r2SCAN with HSE06 band edges predicts that Zn incorporated on the Sc sublattice in B-type Sc2O3 (most favourable growth environment for this defect, position 4i, (x, y, z) = (0.47, 0, 0.18)) (remark: further charges may be stable) has a formation energy with Fermi level at valence band top (charge 0) of 1.72 eV and a formation energy with Fermi level at valence band top (charge -1) of 2.73 eV.
r2SCAN gives a randomly substituted solid solution of CoxZn1−xPt (x = 0.5) [#123] a mixing energy of 29.6 meV/atom, an interaction parameter of 0.237 eV per shared site, a net spin moment of 0.61 μB/atom, a density of 15.41 g/cm³ and a volume above Vegard's law of 0.7 %.
r2SCAN+U predicts that the (001) face of Ni4Nb2O9 [#60] (terminated by half a plane of Ni, with O beneath, from the bulk band edges) has an electron affinity of 1.93 eV.
r2SCAN predicts that the (001) surface of AgHg2GaS4 [I-42m] (ending in half a plane of Hg over 2 S, from the bulk band edges) has an electron affinity of 5.02 eV.
r2SCAN predicts that the (11-20) face of Y3Mg3Ir2Pd [#189] (terminated by half a plane of Mg, with 2 Mg beneath) has a work function of 3.47 eV.
r2SCAN+rVV10 gives the (10-10) surface of CdI2-type GeI2 [P-3m1] (ending in I over Ge, from the bulk band edges) an ionization potential of 5.94 eV.
HSE06 gives the (001) surface of BaP2O6 [P212121] (ending in O over O and P, from the bulk band edges) an electron affinity of 1.13 eV.
HSE06 gives Co incorporated on the Zn sublattice in petedunnite (CaZnSi2O6) (remark: further charges may be stable) a transition level above valence band (+1/0) of 1.32 eV, a transition level below conduction band (+1/0) of 4.86 eV, a transition level above valence band (0/-1) of 5.77 eV and a transition level below conduction band (0/-1) of 0.40 eV.
r2SCAN with HSE06 band edges predicts that La incorporated on the Ca sublattice in orthorhombic KCaF3 [#62] (defect formation energy minimized over growth conditions) has a formation energy with Fermi level at valence band top (charge +1) of -6.42 eV, a formation energy with Fermi level at valence band top (charge 0) of 1.68 eV and a formation energy with Fermi level at valence band top (charge -1) of 10.48 eV.
r2SCAN predicts that the (21-34) face of NaSnS2 [#166] (NaSnS2-terminated, with NaSnS2 beneath) has an outer atoms move out from slab middle (S) of -0.17 Å, an outer atoms move out from slab middle (Na) of -0.10 Å and an outer atoms move out from slab middle (Sn) of -0.06 Å.
r2SCAN+rVV10 predicts that the (10-10) face of Sr3Te2S [#164] (terminated by Sr (out of SrTe), with Te (out of SrTe) and SrS beneath, from the bulk band edges) has an electron affinity of 0.95 eV.
r2SCAN gives a dilute Al impurity in Y2C3 [#220] (remark: it replaces Y; with a chemical potential of -0.68 eV for the replaced atom) a heat of solution from its element of 2.06 eV.